DFT results

GGA-PBE gives As7Ga7InP in Cm, no. 8 (ε_biax = +3% in the (001) plane) a unit-cell edge length a of 28.57 Å, a lattice constant b of 4.192 Å, a c of 6.967 Å, a theoretical density of 4.793 g/cm3, a mean distance to the closest neighbouring atom of 2.494 Å and a minimum first-shell distance around P of 2.415 Å. PBE+D3 predicts that MgSn5O6 in P4mm (remark: doubtful: it includes the strain energy of another functional's geometry) has an E_f of -1.46 eV atom⁻¹.